DFT results

[r2SCAN+rVV10] (111)-oriented nickel with a clean surface, etch step CF4(g) → CF3 (on 1 Ni) + F (on 3 Ni) (CF4 breaking its C-F bond), 0.83 nm² slab cell (remark: not checked against measurements): adsorption energy before reaction (negative if bound) = -0.23 eV, energy change from the separated reactants to the product = -0.81 eV